DFT results

gaseous BH2(OiPr), name: isopropoxyborane by ωB97M-V//ωB97X-D3(BJ) => E(cation//cation) − E(cation//neutral) -0.87 eV
clean (110) facet of W, reaction HfCl4 → HfCl3* + Cl* at a full inhibitor layer of pentanenitrile (bound by BuCN → C5H8N* + ½ H2; 2.7 per nm²), surface cell area 1.48 nm², p = 10 Pa by transition-state theory on r2SCAN+rVV10 (remark: not checked against measurements; from a constrained structure, not a true saddle; the product can fall back, so it assumes a further step that takes 1 s; the top may be a constrained point on the way into the layer; with estimated vibrations) => log10(r_net / s⁻¹) per site at 150 °C, competing reactions neglected -2.2, log10(r_net / s⁻¹) per site at 250 °C, competing reactions neglected -4.5, log10(r_net / s⁻¹) per site at 350 °C, competing reactions neglected -6.0
zincblende carborundum, interstitial nitrogen (N_i), 3C polytype, charge 0, spin 1/2, about C2v symmetry, nucleus: Si with 4 C at 1.85 to 1.89 Å, 4.41 Å from the atom with the most spin, mean of 4 alike by DD-PBE0 on HSE06 geometries (remark: the isotropic part lacks core polarization) => isotropic ²⁹Si hyperfine parameter A_iso -8.38 MHz, anisotropic ²⁹Si hyperfine constant b (A∥ = a + 2b) -1.13 MHz
a-InGaZnO4 model prepared by cooling at 3 K/ps, Zn atom (bonded to 4 O; 2.87 Å from the defect) at an O vacancy holding two H (charge 0; as two H on metals; the missing O was bonded to 2 In, 1 Ga and 1 Zn; nearest metals Ga at 1.7 Å, Zn at 2.0 Å, In at 2.2 Å, In at 2.6 Å and Zn at 3.3 Å) by r2SCAN (remark: not checked against measurements; a learned potential made the glass; with the core hole its sign may differ) => initial-state contribution to the Zn 1s binding energy shift from the average over Zn atoms in the defect-free film -0.08 eV, initial-state contribution to the Zn 1s binding energy shift, referenced to the same atom with no defect present 0.11 eV
Si (elemental silicon), complex of carbon on a lattice site and arsenic on a lattice site (CSi–AsSi), net magnetization 0 μB (q = +1), 1 μB (q = 0) by r2SCAN (remark: the pair isn't bound at some charges; from an extrapolated curve; such values missed their lab check) => Franck–Condon relaxation energy in charge state 0 after a vertical transition from charge state +1 0.44 eV, electron–phonon coupling strength (Huang–Rhys factor) in charge state 0, from the geometry of charge state +1 22
the gas-phase dissociative ionization e⁻ + (CH2SiH3)2 → SiH3CHCH2SiH3⁺ + H + 2 e⁻, parent molecule: 1,4-disilabutane by PBE0-D3(BJ)//ωB97X-D3(BJ) (remark: not checked against measurements) => thermochemical onset at 0 K 10.91 eV
RuAl in Pm-3m, in biaxial tension in (111), equal strains in the plane, free along its normal by r2SCAN (remark: run without spin, though a magnetic state lies lower at the highest stress; past the first instability in r2SCAN) => interatomic distance of the most elongated Ru-Al neighbor pair at 10% applied biaxial strain 2.802 angstrom, interatomic distance of the most elongated Ru-Al neighbor pair at 12% applied biaxial strain 2.847 angstrom, interatomic distance of the most elongated Ru-Al neighbor pair at 14% applied biaxial strain 2.892 angstrom, interatomic distance of the most elongated Ru-Al neighbor pair at 16% applied biaxial strain 2.938 angstrom, interatomic distance of the most elongated Ru-Al neighbor pair at 18% applied biaxial strain 2.984 angstrom, interatomic distance of the most elongated Ru-Al neighbor pair at 20% applied biaxial strain 3.030 angstrom
baddeleyite-type hafnium(IV) oxide, interstitial titanium (Ti_i), charge +1, spin 1/2, about Ci symmetry, nucleus: O with 4 Hf at 2.14 to 2.24 Å, 4.81 Å from the atom with the most spin, mean of 2 alike by HSE06 => ¹⁷O A_iso -1.13 MHz, ¹⁷O axial hyperfine parameter b with A∥ = a + 2b -0.26 MHz, ¹⁷O NQCC -0.78 MHz, asymmetry parameter η 0.68, Voronoi spin population of the atom 0.001 electrons, atomic p spin population ρ_p (PAW sphere) 0.001 electrons
clean Co(0001) single-crystal surface, ordered monolayer of the carboxylic acid C12H24O2 (R-COOH → RCOO* + ½ H2, R = undecyl), 2-molecule cell, 5.44 molecules/nm² by rev-vdW-DF2 (remark: not checked against measurements; uncertain by about 0.2 μB) => m_spin(coated FM slab) − m_spin(uncoated FM slab) -0.1 μB per molecule
Mo3Si in Pm-3n, H trapped at a vacancy of Si by PBEsol on rescaled r2SCAN geometries (remark: not checked against measurements) => log10 of the vacancy-to-host-atom ratio at which half of the hydrogen is trapped at 100 °C -20.9, log10 of the vacancy-to-host-atom ratio at which half of the hydrogen is trapped at 400 °C -11.9, log10 of the vacancy-to-host-atom ratio at which half of the hydrogen is trapped at 800 °C -7.7
XeF2 on unpassivated NiSi(010) in Pnma notation (short axis = b), coverage 0.89 per nm², reacted: split into Xe (on Ni) and 2 × F (on Si), 2 Xe-F bonds opened by vdW-DF2 (remark: the thin slab distorts; the surface is metastable, as it has a lower form) => length of the shortest adsorbate-to-surface F-Si bond 1.64 angstrom
two-atom system of uncharged Na and Co in free space, most stable electronic state found by scalar-relativistic r2SCAN => ε_HOMO(R = 1 Å) -3.57 eV, ε_HOMO(R = 1.1 Å) -2.91 eV, ε_HOMO(R = 1.2 Å) -2.58 eV, ε_HOMO(R = 1.3 Å) -3.51 eV, ε_HOMO(R = 1.4 Å) -3.91 eV, ε_HOMO(R = 1.5 Å) -4.09 eV
Mg/Sn co-doped rocksalt AlN with 4.17% Mg and 4.17% Sn on the cation sites, stress-free, Al44Mg2Sn2N48 SQS supercell, one configuration by r2SCAN+rVV10 => ECN of N 5.9, average bond length l_av of N 2.033 angstrom
reaction RhCp(CO)2* → RhCp(CO)* + CO* on Rh(111) precovered with 5.7 NH per nm², slab area 1.57 × 10⁻¹⁴ cm² per cell by RPBE//rev-vdW-DF2 => barrier height from the adsorbed reactant to the transition state 0.28 eV, E_a,app (from the gas-phase reactant) -0.19 eV, ΔΔE_TS (covered − clean, each vs. gas phase) 1.19 eV
α-cristobalite SiO2(101) surface with a single-silanol density of 4.9 nm⁻², reaction O-AlMe2* + N2H4 → O-AlMe(NHNH2)* + CH4 (co-reactant's ligand exchange; following O-H* + AlMe3 → O-AlMe2* + CH4; the grafted Al is bonded to one O and one OH of the surface), slab model with a 1.63 nm² lateral cell by r2SCAN+rVV10 (remark: this method missed its lab check on barriers) => transition-state energy relative to the adsorbed state 0.82 eV, E_TS relative to separated reactants -0.29 eV, reverse activation energy from the adsorbed products 0.45 eV
gas-phase reaction Y(NMe2)3 → Y(NMe2)2 + NMe2 by PBE0-D3(BJ) (remark: not checked against measurements) => bond dissociation enthalpy at 298 K 326.7 kJ/mol, entropy of reaction at 298 K and 1 bar 185 J/(mol K)